Computed values

LDA run on Ca3SeTe2 [P-3m1] finished: hole conductivity effective mass (directional harmonic mean) = 0.338 m₀
r²SCAN run on LiNbOsSi [F-43m] finished: hole conductivity effective mass (directional harmonic mean) = 0.472 m₀
r²SCAN run on K2TeBr4 [I4/mmm] (remark: doubtful) finished: hole conductivity effective mass (directional harmonic mean) = 4.482 m₀
mBJ run on ZnSiO3 [Amm2] (remark: doubtful) finished: hole conductivity effective mass (directional harmonic mean) = 2.117 m₀
PBEsol run on BaTaNbO6 [Cm] (remark: doubtful) finished: hole conductivity effective mass (directional harmonic mean) = 1.299 m₀
SCAN run on ordered Ga0.5In0.5S [R3m] finished: hole conductivity effective mass (directional harmonic mean) = 0.438 m₀
AM05 run on Sb2OSeS [P1] finished: hole conductivity effective mass (directional harmonic mean) = 0.286 m₀
vdW-DF-cx run on ordered Ga0.2Al0.8P0.4As0.6 [Imm2] finished: hole conductivity effective mass (directional harmonic mean) = 0.272 m₀